[DFT-r2SCAN] K(O2)4 (P1): volume magnetization μ0M = 0.24 T
[DFT-r2SCAN] tetragonal Na3NpF8 (I4/mmm): volume magnetization μ0M = 0.15 T
[DFT-r2SCAN] monoclinic Li4SnOsO6 (C2): volume magnetization μ0M = 0.20 T